Simulation summary

| Crystal | Case | Theory | Remark | Result |
|---|---|---|---|---|
| amorphous In-Ga-Zn oxide (In:Ga:Zn = 3:1:1) | In atom (bonded to 5 O; 3.46 Å from the defect) at an O vacancy (charge +2; the missing O was bonded to 2 In and 2 Zn; nearest metals In at 2.0 Å, In at 2.2 Å, Zn at 2.6 Å, Zn at 2.9 Å and Zn at 3.1 Å) | LAK on r2SCAN geometries | such values missed their lab check, which had only other elements; a learned potential made the glass; includes a lasting rearrangement of the glass | quadrupole coupling C_Q of ¹¹⁵In 285 MHz |
| amorphous indium-zinc oxide (2:1 In:Zn) | In atom (bonded to 5 O; 3.77 Å from the defect) at an O vacancy (charge 0; the missing O was bonded to 3 In; nearest metals In at 1.7 Å, In at 2.1 Å, In at 3.4 Å, In at 3.6 Å and In at 3.8 Å) | r²SCAN | such values missed their lab check, which had only other elements; a learned potential made the glass; it may ionize in a larger cell | quadrupole coupling C_Q of ¹¹⁵In -199 MHz; field-gradient asymmetry η 0.83 |
| amorphous In-Ga-Zn oxide (In:Ga:Zn = 5:1:6) | In atom (bonded to 6 O; 3.80 Å from the defect) at an O vacancy holding one H (charge -1; as H on metal; the missing O was bonded to 3 In and 1 Zn; nearest metals Zn at 1.7 Å, In at 1.9 Å, In at 2.7 Å, Zn at 3.1 Å and In at 3.2 Å) | r²SCAN | such values missed their lab check, which had only other elements; a learned potential made the glass; metals trap two of the electrons, and in HSE06 such forms are almost never as stable as charge +1 | quadrupole coupling C_Q of ¹¹⁵In 209 MHz; field-gradient asymmetry η 0.50 |
| amorphous indium-gallium oxide (1:1 In:Ga) | In atom (bonded to 5 O; 2.06 Å from the defect) at an O vacancy (charge +2; the missing O was bonded to 1 In and 2 Ga; nearest metals Ga at 1.7 Å, Ga at 1.8 Å, In at 2.1 Å, Ga at 2.9 Å and Ga at 3.2 Å) | LAK on r2SCAN geometries | such values missed their lab check, which had only other elements; a learned potential made the glass; includes a lasting rearrangement of the glass | quadrupole coupling C_Q of ¹¹⁵In -305 MHz |
| a-InGaZnO (In:Ga:Zn = 1:2:1) | In atom (bonded to 5 O; 3.75 Å from the defect) at an O vacancy (charge 0; the missing O was bonded to 2 In and 1 Ga; nearest metals Zn at 1.5 Å, Ga at 1.8 Å, In at 2.2 Å, In at 2.4 Å and In at 3.7 Å) | r²SCAN | such values missed their lab check, which had only other elements; a learned potential made the glass | quadrupole coupling C_Q of ¹¹⁵In -181 MHz; field-gradient asymmetry η 0.34 |
| glassy In2O3 | In atom (with a share of the trapped electrons; neighbours O at 2.09, 2.09, 2.14 and 2.63 Å; nearest metal In at 2.88 Å; 2.19 Å from the defect) at an O vacancy (charge 0; the missing O was bonded to 4 In; nearest metals In at 1.7 Å, In at 2.2 Å, In at 2.3 Å, In at 2.6 Å and In at 3.8 Å) | r²SCAN | such values missed their lab check, which had only other elements; a learned potential made the glass; it may ionize in a larger cell; includes a lasting rearrangement of the glass | quadrupole coupling C_Q of ¹¹⁵In 224 MHz; field-gradient asymmetry η 0.75 |
| amorphous indium-zinc oxide (5:1 In:Zn) | In atom (bonded to 6 O at 2.03 to 2.33 Å), defect-free, melt-quenched sample 7 | r2SCAN with semicore states | such values missed their lab check, which had only other elements; a learned potential made the glass; the sign means little, as η is near 1 | quadrupole coupling C_Q of ¹¹⁵In 229 MHz |
| amorphous In-Ga-Zn oxide (In:Ga:Zn = 3:2:1) | In atom (bonded to 6 O at 2.10 to 2.38 Å), defect-free, quenched sample 5 | LAK on r2SCAN geometries | such values missed their lab check, which had only other elements; a learned potential made the glass | quadrupole coupling C_Q of ¹¹⁵In 283 MHz |
| amorphous indium-gallium oxide (3:1 In:Ga) | In atom (bonded to 6 O at 2.11 to 2.45 Å), defect-free, melt-quenched sample 6 | r2SCAN with semicore states | such values missed their lab check, which had only other elements; a learned potential made the glass | quadrupole coupling C_Q of ¹¹⁵In 210 MHz |
| a-InGaZnO (In:Ga:Zn = 4:1:1) | In atom (bonded to 5 O; to 6 O without the defect; 2.60 Å from the defect) at interstitial H (charge +1; as a hydroxyl; nearest metals Ga at 2.6 Å, In at 2.6 Å, In at 2.8 Å, In at 3.0 Å and In at 3.3 Å) | HSE06 on r2SCAN geometries | such values missed their lab check, which had only other elements; a learned potential made the glass; the structure isn't a minimum in HSE06; includes a lasting rearrangement of the glass | quadrupole coupling C_Q of ¹¹⁵In -134 MHz |
| amorphous In-Ga-Zn oxide (In:Ga:Zn = 2:3:1) | In atom (bonded to 5 O and 1 H; to 5 O without the defect; 1.93 Å from the defect) at an O vacancy holding one H (charge +1; as H on metal; the missing O was bonded to 1 In and 2 Ga; nearest metals Ga at 1.8 Å, In at 1.9 Å, Ga at 2.8 Å, Ga at 3.3 Å and Ga at 3.4 Å) | r²SCAN | such values missed their lab check, which had only other elements; a learned potential made the glass | quadrupole coupling C_Q of ¹¹⁵In 141 MHz; field-gradient asymmetry η 0.45 |
| amorphous indium-zinc oxide (1:2 In:Zn) | In atom (with a share of the trapped electrons; neighbours O at 2.11, 2.16, 2.24 and 2.26 Å; nearest metal In at 2.98 Å; 3.97 Å from the defect) at interstitial H (charge -1; as a hydroxyl; nearest metals Zn at 2.7 Å, In at 2.7 Å, Zn at 2.8 Å, Zn at 3.1 Å and Zn at 3.1 Å) | r²SCAN | such values missed their lab check, which had only other elements; a learned potential made the glass; it may ionize in a larger cell; metals trap two of the electrons, and in HSE06 such forms are almost never as stable as charge +1; includes a lasting rearrangement of the glass | quadrupole coupling C_Q of ¹¹⁵In 277 MHz; field-gradient asymmetry η 0.46 |